formula & symmetry & functional & result \\
\hline
Ba$_{2}$Bi$_{2}$O$_{2}$Se$_{3}$ & C2/m & r2SCAN+rVV10 & C$_{44}$ 22.2 GPa; C$_{55}$ 26.7 GPa; C$_{66}$ 28.0 GPa; C$_{15}$ 7.5 GPa; C$_{25}$ 7.5 GPa; C$_{35}$ 8.0 GPa \\
C30H22N8O2 & P-1 & r2SCAN+rVV10 & C$_{24}$ 5.0 GPa; C$_{25}$ 3.1 GPa; C$_{26}$ 4.6 GPa; C$_{34}$ 9.1 GPa; C$_{35}$ -0.7 GPa; C$_{36}$ 2.4 GPa \\
MgIr5Ga4 & P4/mmm & r2SCAN & C$_{11}$ 365 GPa; C$_{12}$ 161 GPa; C$_{13}$ 151 GPa; C$_{33}$ 344 GPa; C$_{44}$ 88.4 GPa; C$_{66}$ 102 GPa \\
Rb3SmP2S8 & P21 & r2SCAN+rVV10 & C$_{11}$ 31.6 GPa; C$_{12}$ 10.2 GPa; C$_{13}$ 22.1 GPa; C$_{22}$ 55.3 GPa; C$_{23}$ 8.1 GPa; C$_{33}$ 32.3 GPa \\
Ag$_{5}$La$_{2}$Mg$_{5}$ & Pmmm & r2SCAN & C$_{11}$ 93.0 GPa; C$_{12}$ 42.9 GPa; C$_{13}$ 53.2 GPa; C$_{22}$ 86.0 GPa; C$_{23}$ 36.3 GPa; C$_{33}$ 87.2 GPa \\
RhIrSi & F-43m & r2SCAN & C$_{11}$ 451 GPa; C$_{12}$ 150 GPa; C$_{44}$ 27.9 GPa \\
AlCuPtTi & F$\bar{4}$3m & r2SCAN & C$_{11}$ 197 GPa; C$_{12}$ 171 GPa; C$_{44}$ 101 GPa \\
C$_{2}$K$_{3}$O$_{6}$ & Pnnm & r2SCAN & C$_{11}$ 45.0 GPa; C$_{12}$ 22.5 GPa; C$_{13}$ 23.3 GPa; C$_{22}$ 41.7 GPa; C$_{23}$ 14.9 GPa; C$_{33}$ 36.7 GPa \\
GaPtU & P$\bar{6}$2m & r2SCAN & C$_{11}$ 173 GPa; C$_{12}$ 75.7 GPa; C$_{13}$ 111 GPa; C$_{33}$ 222 GPa; C$_{44}$ 59.6 GPa \\
CuNi & C2/m & r2SCAN & C$_{44}$ 68.0 GPa; C$_{55}$ 82.1 GPa; C$_{66}$ 51.6 GPa; C$_{15}$ 32.4 GPa; C$_{25}$ -21.9 GPa; C$_{35}$ -14.1 GPa \\
As$_{2}$Cu$_{4}$Na & R$\bar{3}$m & r2SCAN & C$_{11}$ 149 GPa; C$_{12}$ 86.7 GPa; C$_{13}$ 25.8 GPa; C$_{33}$ 65.3 GPa; C$_{44}$ 16.9 GPa; C$_{14}$ 14.0 GPa \\
Ag$_{3}$ScZn$_{8}$ & P3m1 & r2SCAN & C$_{11}$ 165 GPa; C$_{12}$ 73.9 GPa; C$_{13}$ 58.7 GPa; C$_{33}$ 160 GPa; C$_{44}$ 22.7 GPa; C$_{14}$ 5.5 GPa \\